Computed values

4H polytype of SiC (P6₃mc) with phosphorus substituted for 6.25% of its carbon atoms (3.0×10²¹ dopants per cm³), periodic array of neutral dopants, site beside 4 Si (hexagonal), at the undoped r2SCAN lattice, site symmetry 3m, no spin-orbit coupling by LAK on r²SCAN geometries (remark: not checked against measurements; another form is close in energy, and other methods may prefer it; its carriers are neither clearly free nor bound) => shift of the valence band edge on doping (aligned at the host's cores) 0.327 eV, spectral weight kept by the valence band edge 64 %, share of the valence band edge on P 26 %
Si0.5Ge0.5(100)-(2×1), with one H on each dimer atom, SiHCl3 adsorbed, 1.22 nm² cell by transition-state theory on ωB97M-V//r²SCAN+rVV10 (remark: not checked against measurements; one random arrangement of the alloy) => log10 of the rate constant of molecular desorption in s⁻¹ (150 °C) 12.4
substitutional F on the O site in amorphous In-Ga-O (In:Ga = 1:1), at an O site originally bonded to Ga at 1.88 Å, Ga at 1.90 Å, In at 2.18 Å by HISS (remark: a learned potential made the glass; not checked against measurements; one site in one model; may include the glass's own relaxation) => transition level below conduction band (+1/-1) -0.43 eV
gaseous triethoxyphosphine (P(OEt)3), P atom (bonded to 3 O), isolated molecule by r²SCAN on r²SCAN+rVV10 geometries => Bader charge of P (ground state) 2.26 e, Bader charge of P (with the core hole, counting its charge) 2.24 e
the reaction RhCp(CO)2* + H* → Rh(CO)2* + CpH* on Rh(211) by rev-vdW-DF2 (remark: this method puts whole depositions too far uphill; a bond is so stretched that an adsorbate may be little more than its pieces) => reaction energy (each species adsorbed separately) 0.14 eV
amorphous Si3N4 with 4.3 NH2 and 4.3 NH per nm², carrying the product of Ru(tmm)(CO)3 → Ru(tmm)(CO)2* + CO, reaction Ru(tmm)(CO)2* + H2 → Ru(tmm)(CO)(H2)* + CO, 1.16 nm² cell, gas at 10 Pa by transition-state theory on r²SCAN+rVV10 (remark: not checked against measurements; a lower path may exist; its edge-sharing tetrahedra may be unusually reactive; one patch of a glass that a learned potential made; the slab has a lower form; with estimated vibrations) => log10 of the prefactor of the reaction from the adsorbed state in s⁻¹ (250 °C) 12.0, log10 of the rate constant of the reaction from the adsorbed state in s⁻¹ (250 °C) -5.9
GaN(0001)-2x2 (N adatoms, otherwise H-covered), reaction NH2* + H* → NH3(g) (recombinative desorption) at an adatom and the nearest rest atom (N-H and Ga-NH2), 1.05 nm² cell by ωB97M-V//r²SCAN+rVV10 (remark: r2SCAN+rVV10 missed its lab check on barriers) => activation barrier 2.11 eV, reverse barrier (from the adsorbed products) 0.33 eV, overall barrier (largest rise from any state to a later one, desorption included) 3.35 eV
amorphous In-Ga-Zn-O (In:Ga:Zn = 1:1:4), O atom (bonded to 1 In and 3 Zn at 1.97 to 2.42 Å), defect-free, quenched sample 1 by r2SCAN meta-GGA (remark: such values missed their lab check; a learned potential made the glass) => quadrupole coupling C_Q of ¹⁷O -2.68 MHz, field-gradient asymmetry η 0.71